First-principles data

GGA-PBEsol gives the band of the antisymmetric Hf-Cl stretch of Cl bonded to Hf (one mode per cell) at the reacting site after the step Sn-O-H* + HfCl4 → Sn-O-HfCl3* + HCl (earlier: SnCl4 binds at O-H and loses Cl as HCl, then H2O replaces the grafted group's Cl with OH, releasing HCl (three times)) on α-cristobalite SiO<sub>2</sub>(101) surface with 4.9 single silanol groups per nm² (cell area 1.6 nm²) (remark: not checked against measurements; the product may have lower forms; less sure, as it couples to atoms that were held) an out-of-plane IR intensity per cell of 0.1 km/mol.